Simulation summary

r2SCAN run on MoW2Ge3Si3 (#107), (110)-oriented surface, 6.9 Å film finished: γ_surf = 2.04 J/m2
MACE-MPA-0 (machine-learned potential) run on GaAlGe (F-43m), (110) surface, 4.4 Å film finished: γ_surf = 0.52 J/m2
PBEsol run on HgLiFrSe2 (#119), (100)-oriented surface, 4.4 Å film finished: γ_surf = 0.29 J/m2
r²SCAN+D3(BJ)-ATM run on Zn2SrF6 (#162), (11-20)-oriented surface, 5.3 Å film finished: γ_surf = 0.60 J/m2